Calculations on a 5-atom Pt cluster on monolayer MoS2 (lowest form found, unreacted with the surface) with rev-vdW-DF2 (remark: the same calculation in r2SCAN+rVV10 missed its lab check; the program warned about an electronic state) yield an E_bind per atom, free-atom reference (positive = stable) of 4.00 eV. With PBEsol on HSE06 geometries, we obtain for cobalt replacing zinc (CoZn) in zinc oxide (ZnO) (charge state 0, total spin 3/2, approximate point group C3v) (remark: not a gapped ground state in this method) a N↑ − N↓ summed over all Co atoms of 2.68 electrons, a N↑ − N↓ summed over all O atoms of 0.43 electrons and a N↑ − N↓ summed over all Zn atoms of -0.11 electrons. With r2SCAN meta-GGA, we obtain for heavily phosphorus-doped Si3Ge (P-4m2, doping concentration 2.5 × 10²⁰ cm⁻³, 2.08% of the Ge sublattice) (ordered alloy, neutral dopants in a periodic supercell, undoped r2SCAN lattice parameters, without SOC) (remark: the same calculation in HSE06 missed its lab check) an electron optical mass (pristine host, rigid-band model, same carrier concentration) of 0.435 m₀ and an unscreened intraband plasma energy ħω_p of the dopant-free host with the Fermi level rigidly shifted to the same electron density of 0.892 eV. With r2SCAN-D4//ωB97X-D3(BJ), we obtain for the gas-phase dissociative ionization e⁻ + RhCp(NMe3) → Rh(NMe3) + Cp⁺ + 2 e⁻ (remark: not checked against measurements) a thermochemical threshold E_th(0 K) of 11.74 eV. With r2SCAN meta-GGA, we obtain for Li2MgIn (Fm-3m) (DFT-r2SCAN optimised crystal structure) an areal ballistic conductance for transport normal to the (001) plane of 0.618 ×10¹⁵ S/m², an areal ballistic conductance for transport normal to the (110) plane of 0.641 ×10¹⁵ S/m² and an areal ballistic conductance for transport normal to the (111) plane of 0.664 ×10¹⁵ S/m². With r2SCAN+rVV10//rev-vdW-DF2, we obtain for dissociation of adsorbed SiHI2 into SiI2* and H* on Si-terminated t-MoSi2(112) (tetragonal) (remark: not checked against measurements; a pose with a barely broken bond is lower) a reaction energy at infinite separation of the adsorbed species of -0.36 eV. Calculations on fluorine impurity at the CSL Σ3 (111)[1-10] symmetric tilt boundary in face-centred cubic rhodium (one impurity atom per 0.75 nm²) with RPBE (remark: the same calculation in r2SCAN missed its lab check) yield a segregation energy at the most stable site, relative to a substitutional site in bulk Rh (negative = favorable segregation) of -0.16 eV. With PBE0-D3(BJ)/SMD//B3LYP-D4 with 12 explicit outer waters, we obtain for the aqueous equilibrium [Cr(NH3)4(H2O)2]³⁺ ⇌ [Cr(NH3)4(OH)(H2O)]²⁺ + H⁺ (remark: the same calculation in ωB97M-V/SMD missed its lab check; the method's mean absolute error on like measurements is 2.2 log units) an acid dissociation constant (pKa) at 25 °C of 1.4. Calculations on the reaction Si-H + H2O → Si-OH + H2 of one molecule with one Si-H bond in amorphous silicon nitride with 20 at.% incorporated H (SiN:H, simulated as Si44N62H26) (one site selected for low TS energy, d(Si–H) = 1.49 Å, attacked Si with 1 H and 3 N neighbors, leaving H with 1 Si) with r2SCAN+rVV10 (remark: barely checked against measurements; the glass is a bond-switching model; probably about 0.2 eV too low, to judge by coupled cluster on molecules) yield a barrier height ΔE‡ relative to the infinitely separated molecule and glass of 0.61 eV and an activation energy relative to the molecule's lowest-energy state next to the bond of 0.49 eV. With transition-state theory on r2SCAN+rVV10, we obtain for the reaction [C5H9O2]* + HfCl4 → Cl* + [C5H9O2]HfCl3 at a full inhibitor layer of pivalic acid (bound by tBuCOOH + NH2* → C5H9O2* + NH3; 3.4 per nm²), less one molecule per cell, on amorphous Si3N4 with 4.3×10¹⁴ cm⁻² NH2 and 4.3×10¹⁴ cm⁻² NH (supercell area 1.16 nm², p_gas = 10 Pa) (remark: not checked against measurements; an unconfirmed saddle; its edge-sharing tetrahedra may be unusually reactive; one patch of a glass that a learned potential made; the slab has a lower form; with estimated vibrations) a log10 of the forward prefactor in s⁻¹ at 250 °C, with the adsorbed state as the initial state of 13.1 and a log10 of the forward rate constant from the adsorbed state (s⁻¹) at 250 °C of -6.0. With r2SCAN+rVV10//rev-vdW-DF2, we obtain for adsorbed CNH2 on Si-terminated C54-TiSi2(111) (remark: the same calculation in rev-vdW-DF2 missed its lab check) a ΔE_f (vs. CH4(g), NH3(g), H2(g)) of 2.05 eV. Calculations on gaseous SiMe2(CF3) (name: dimethyl(trifluoromethyl)silicon) with PBE0-D3(BJ)//ωB97X-D3(BJ) (remark: not checked against measurements) yield a vertical IP of 8.37 eV, an adiabatic IE of 7.27 eV, a vertical electron affinity EA_v of 0.90 eV and a vertical detachment energy (VDE) of the anion of 2.19 eV.